At the r²SCAN on r²SCAN+rVV10 geometries level, a free-standing HfO2 slab (parent phase: polar orthorhombic Pca21, orientation: (001), cation layers: 6) (c as the polar axis, 1×2 slab, 1 O²⁻ removed from the negative side and placed on the positive side in each 52 Å² cell) (remark: not checked against measurements; rough, as the bare film leaves this phase) shows a total-energy difference from the pristine slab per charge pair introduced at the surfaces (negative = stabilizing) of 3.172 eV.
At the PBEsol on r²SCAN+rVV10 geometries level, a free-standing ZrO2 slab (parent phase: polar orthorhombic Pca21, orientation: (001), cation layers: 6) (polar c direction, ε∥ = -3% (biaxial), each 25 Å² cell carrying 1 extra OH⁻ on its positive surface and 1 extra H⁺ on its negative surface) (remark: not checked against measurements; rough, as the bare film leaves this phase) shows an E(products) − E(reactants) per pair of charges put on the faces when the bare slab takes up H2O of -0.445 eV.
At the r²SCAN+rVV10 level, a free-standing Hf0.5Zr0.5O2 slab (parent phase: polar orthorhombic Pca21, orientation: (001), cation layers: 6) (polar c axis, alternating Hf and Zr planes, 2 HCl adsorbed on each surface per 26 Å² cell, surfaces labeled by the as-cut polarization) (remark: not checked against measurements; the film left that phase as it relaxed, and what it became depends on the search; rough, as the bare film leaves this phase) shows an adsorption energy per HCl relative to the bare film (negative if favorable) of -1.732 eV.